Computed values

r2SCAN run on Sr2InGaS5 (space group Cmc21) finished: modulus of the gallium nuclear quadrupole coupling e²Qq/h = 16.6 MHz, Ga NQR frequency ν_NQR (highest line) = 8.87 MHz
r²SCAN+rVV10 run on C₄H₆Cl₂N₂OV (space group P1̄, no. 2) finished: modulus of the oxygen nuclear quadrupole coupling e²Qq/h = 2.30 MHz, O NQR frequency ν_NQR (highest line) = 0.657 MHz
r2SCAN run on Sc₃In₂Al (space group P4/mmm, no. 123) finished: modulus of the aluminum nuclear quadrupole coupling e²Qq/h = 9.13 MHz, Al NQR frequency ν_NQR (highest line) = 2.74 MHz
r²SCAN+U run on K2MnCl4F2 (space group C2/m) finished: modulus of the manganese nuclear quadrupole coupling e²Qq/h = 38.2 MHz, Mn NQR frequency ν_NQR (highest line) = 11.5 MHz, principal component of the electric field gradient at the chlorine site = 18.5 ×10²¹ V/m², asymmetry parameter η of the Cl EFG tensor = 0.03, modulus of the chlorine nuclear quadrupole coupling e²Qq/h = 36.5 MHz, Cl NQR frequency ν_NQR (highest line) = 18.3 MHz
r2SCAN run on Hf₃Pd₄Al (space group P4/mmm, no. 123) finished: modulus of the aluminum nuclear quadrupole coupling e²Qq/h = 5.59 MHz, Al NQR frequency ν_NQR (highest line) = 1.68 MHz
r2SCAN run on Ta₂MnFe₃ (space group P6₃/mmc, no. 194) finished: modulus of the manganese nuclear quadrupole coupling e²Qq/h = 10.5 MHz, Mn NQR frequency ν_NQR (highest line) = 3.14 MHz, principal component of the electric field gradient at the iron site = -4.52 ×10²¹ V/m², asymmetry parameter η of the Fe EFG tensor = 0.38
r2SCAN run on CuAl (space group Pmmn) finished: modulus of the aluminum nuclear quadrupole coupling e²Qq/h = 3.88 MHz, Al NQR frequency ν_NQR (highest line) = 1.11 MHz
r²SCAN+rVV10 run on C₁₇H₁₆ClNO (space group P2₁, no. 4) finished: modulus of the nitrogen nuclear quadrupole coupling e²Qq/h = 3.59 MHz, N NQR frequency ν_NQR (highest line) = 2.94 MHz, principal component of the electric field gradient at the chlorine site = 34.8 ×10²¹ V/m², asymmetry parameter η of the Cl EFG tensor = 0.14, modulus of the chlorine nuclear quadrupole coupling e²Qq/h = 68.8 MHz, Cl NQR frequency ν_NQR (highest line) = 34.5 MHz
r²SCAN+rVV10 run on Ba₂GaAsO (space group P2₁/m, no. 11) finished: modulus of the arsenic nuclear quadrupole coupling e²Qq/h = 89.5 MHz, As NQR frequency ν_NQR (highest line) = 47.6 MHz, principal component of the electric field gradient at the oxygen site = 4.74 ×10²¹ V/m², asymmetry parameter η of the O EFG tensor = 0.42, modulus of the oxygen nuclear quadrupole coupling e²Qq/h = 2.94 MHz, O NQR frequency ν_NQR (highest line) = 0.853 MHz
r²SCAN+rVV10 run on C₇H₃N₂NaO₆ (space group P3₁21, no. 152) finished: modulus of the nitrogen nuclear quadrupole coupling e²Qq/h = 1.23 MHz, N NQR frequency ν_NQR (highest line) = 0.943 MHz
r²SCAN+rVV10 run on C₁₂H₁₄I₂N₂Zn (space group C2/c, no. 15) finished: modulus of the zinc nuclear quadrupole coupling e²Qq/h = 8.03 MHz, Zn NQR frequency ν_NQR (highest line) = 2.38 MHz, principal component of the electric field gradient at the iodine site = 33.9 ×10²¹ V/m², asymmetry parameter η of the I EFG tensor = 0.27, modulus of the iodine nuclear quadrupole coupling e²Qq/h = 564 MHz, I NQR frequency ν_NQR (highest line) = 167 MHz
r²SCAN+rVV10 run on Ba₆CuN₂ (space group C2/m, no. 12) finished: modulus of the nitrogen nuclear quadrupole coupling e²Qq/h = 0.548 MHz, N NQR frequency ν_NQR (highest line) = 0.506 MHz
r²SCAN+rVV10 run on Tl2UO2Cl4 (space group C2/m) finished: modulus of the oxygen nuclear quadrupole coupling e²Qq/h = 0.344 MHz, O NQR frequency ν_NQR (highest line) = 0.097 MHz, principal component of the electric field gradient at the chlorine site = -6.40 ×10²¹ V/m², asymmetry parameter η of the Cl EFG tensor = 0.47, modulus of the chlorine nuclear quadrupole coupling e²Qq/h = 12.6 MHz, Cl NQR frequency ν_NQR (highest line) = 6.56 MHz
r2SCAN run on SrAu11Ge (space group C2/m) finished: modulus of the germanium nuclear quadrupole coupling e²Qq/h = 47.9 MHz, Ge NQR frequency ν_NQR (highest line) = 7.97 MHz
r2SCAN run on Ba2AuZn6Ga (space group C2/m) finished: modulus of the gallium nuclear quadrupole coupling e²Qq/h = 7.44 MHz, Ga NQR frequency ν_NQR (highest line) = 4.23 MHz
r2SCAN run on Sc2PtAlS (space group P4/nmm) finished: modulus of the sulfur nuclear quadrupole coupling e²Qq/h = 3.78 MHz, S NQR frequency ν_NQR (highest line) = 1.89 MHz
r2SCAN run on tetragonal MnCuAs (space group P4/nmm) finished: modulus of the copper nuclear quadrupole coupling e²Qq/h = 3.12 MHz, Cu NQR frequency ν_NQR (highest line) = 1.56 MHz, principal component of the electric field gradient at the arsenic site = 1.60 ×10²¹ V/m², asymmetry parameter η of the As EFG tensor = 0.00, modulus of the arsenic nuclear quadrupole coupling e²Qq/h = 12.0 MHz, As NQR frequency ν_NQR (highest line) = 6.00 MHz
r²SCAN+rVV10 run on ordered BiSb₀.₅As₀.₅ (space group R3m, no. 160) finished: modulus of the arsenic nuclear quadrupole coupling e²Qq/h = 38.5 MHz, As NQR frequency ν_NQR (highest line) = 19.3 MHz
r²SCAN+rVV10 run on C₁₃H₁₀BrClN₂PdS (space group P1̄, no. 2) finished: modulus of the bromine nuclear quadrupole coupling e²Qq/h = 244 MHz, Br NQR frequency ν_NQR (highest line) = 125 MHz, principal component of the electric field gradient at the chlorine site = 33.7 ×10²¹ V/m², asymmetry parameter η of the Cl EFG tensor = 0.16, modulus of the chlorine nuclear quadrupole coupling e²Qq/h = 66.7 MHz, Cl NQR frequency ν_NQR (highest line) = 33.5 MHz
r²SCAN+U run on MnInGaO4 (space group Imma) finished: modulus of the indium nuclear quadrupole coupling e²Qq/h = 73.5 MHz, In NQR frequency ν_NQR (highest line) = 11.9 MHz, principal component of the electric field gradient at the gallium site = -1.66 ×10²¹ V/m², asymmetry parameter η of the Ga EFG tensor = 0.96, modulus of the gallium nuclear quadrupole coupling e²Qq/h = 6.87 MHz, Ga NQR frequency ν_NQR (highest line) = 3.92 MHz
r²SCAN+rVV10 run on VSbSe₄ (space group C2/m, no. 12) finished: modulus of the antimony nuclear quadrupole coupling e²Qq/h = 28.7 MHz, Sb NQR frequency ν_NQR (highest line) = 7.65 MHz
r²SCAN+rVV10 run on LaSbTe (space group P4/nmm, no. 129) finished: modulus of the antimony nuclear quadrupole coupling e²Qq/h = 617 MHz, Sb NQR frequency ν_NQR (highest line) = 185 MHz
r²SCAN+U+rVV10 run on CsCaTiBr₆ (space group C2, no. 5) finished: modulus of the calcium nuclear quadrupole coupling e²Qq/h = 0.701 MHz, Ca NQR frequency ν_NQR (highest line) = 0.150 MHz, principal component of the electric field gradient at the titanium site = 8.52 ×10²¹ V/m², asymmetry parameter η of the Ti EFG tensor = 0.06, modulus of the titanium nuclear quadrupole coupling e²Qq/h = 50.9 MHz, Ti NQR frequency ν_NQR (highest line) = 10.9 MHz
r2SCAN run on LaNiRhAl₂ (space group P4/nmm, no. 129) finished: modulus of the nickel nuclear quadrupole coupling e²Qq/h = 4.07 MHz, Ni NQR frequency ν_NQR (highest line) = 2.04 MHz, principal component of the electric field gradient at the rhodium site = 11.8 ×10²¹ V/m², asymmetry parameter η of the Rh EFG tensor = 0.00
r2SCAN run on SrIn₂Ga (space group P4/nmm, no. 129) finished: modulus of the gallium nuclear quadrupole coupling e²Qq/h = 5.51 MHz, Ga NQR frequency ν_NQR (highest line) = 2.75 MHz
r²SCAN+rVV10 run on CsKNa₂Se₂ (space group P4mm, no. 99) finished: modulus of the potassium nuclear quadrupole coupling e²Qq/h = 0.855 MHz, K NQR frequency ν_NQR (highest line) = 0.427 MHz, principal component of the electric field gradient at the sodium site = 0.22 ×10²¹ V/m², asymmetry parameter η of the Na EFG tensor = 0.52, modulus of the sodium nuclear quadrupole coupling e²Qq/h = 0.546 MHz, Na NQR frequency ν_NQR (highest line) = 0.285 MHz
r²SCAN+rVV10 run on Ba₃Sr₂As₃ (space group P6₃/mcm, no. 193) finished: modulus of the strontium nuclear quadrupole coupling e²Qq/h = 5.96 MHz, Sr NQR frequency ν_NQR (highest line) = 0.994 MHz, principal component of the electric field gradient at the arsenic site = -7.33 ×10²¹ V/m², asymmetry parameter η of the As EFG tensor = 0.37, modulus of the arsenic nuclear quadrupole coupling e²Qq/h = 55.2 MHz, As NQR frequency ν_NQR (highest line) = 28.2 MHz
r2SCAN run on Ca₂RuInN (space group P4/mmm, no. 123) finished: modulus of the ruthenium nuclear quadrupole coupling e²Qq/h = 162 MHz, Ru NQR frequency ν_NQR (highest line) = 48.7 MHz, principal component of the electric field gradient at the indium site = -5.59 ×10²¹ V/m², asymmetry parameter η of the In EFG tensor = 0.00, modulus of the indium nuclear quadrupole coupling e²Qq/h = 104 MHz, In NQR frequency ν_NQR (highest line) = 17.4 MHz
r2SCAN run on InAlF6 (space group R-3) finished: modulus of the aluminum nuclear quadrupole coupling e²Qq/h = 0.435 MHz, Al NQR frequency ν_NQR (highest line) = 0.131 MHz, principal component of the electric field gradient at the fluorine site = 11.7 ×10²¹ V/m², asymmetry parameter η of the F EFG tensor = 0.23
r²SCAN+U+rVV10 run on BeCrSnF₆ (space group P1, no. 1) finished: modulus of the chromium nuclear quadrupole coupling e²Qq/h = 13.5 MHz, Cr NQR frequency ν_NQR (highest line) = 6.76 MHz, principal component of the electric field gradient at the tin site = -20.2 ×10²¹ V/m², asymmetry parameter η of the Sn EFG tensor = 0.37
r²SCAN+U run on HgNiCoF₆ (space group P3̄1c, no. 163) finished: modulus of the cobalt nuclear quadrupole coupling e²Qq/h = 103 MHz, Co NQR frequency ν_NQR (highest line) = 22.0 MHz, principal component of the electric field gradient at the fluorine site = -8.28 ×10²¹ V/m², asymmetry parameter η of the F EFG tensor = 0.55
r2SCAN run on Ni₃CuGe (space group Cmcm, no. 63) finished: modulus of the germanium nuclear quadrupole coupling e²Qq/h = 10.8 MHz, Ge NQR frequency ν_NQR (highest line) = 1.79 MHz